Pca2₁ ZrO2 with 6.25% La on cation sites and 3.12% F on anion sites (stress-free, Zr30La2O62F2 SQS supercell, one configuration) was studied in HSE06 on r2SCAN+rVV10 geometries (remark: not checked against measurements), where its theoretical energy gap (counting any defect levels) equals 5.50 eV. wurtzite GaN containing 16.7 at.% indium relative to total cations (Ga40In8N48 SQS (one configuration), (0001) film strained biaxially by 0%, homogeneous +P to -P or reverse switching through the layered hexagonal structure) was studied in HSE06 on r2SCAN+rVV10 geometries, where its theoretical energy gap (at the transition state) equals 2.81 eV.